DFT results

N_O + H near the interface of amorphous HfO$_{2}$ on amorphous InGaZn$_{4}$O$_{7}$, z = 2.7 Å into amorphous InGaZn$_{4}$O$_{7}$, with z = 0 at interface 1 | TASK (remark: one site in one model; a metastable level in HSE06; the glass itself may hold the carrier; the passivant doesn't stay bonded at the defect; the same calculation in HSE06 missed its lab check) | E$_{t}$ − E$_{v}$ (+1/0), a-InGaZn$_{4}$O$_{7}$ 0.09 eV
vacant O site near the boundary between non-crystalline Al$_{2}$O$_{3}$ and non-crystalline InGaZn$_{4}$O$_{7}$, z = 0.2 Å into amorphous InGaZn$_{4}$O$_{7}$, with z = 0 at interface 2 | TASK (remark: one site in one model; the glass itself may hold the carrier; a lower structure may be missing; the same calculation in HSE06 missed its lab check) | E$_{t}$ − E$_{v}$ (+2/0), a-InGaZn$_{4}$O$_{7}$ 1.84 eV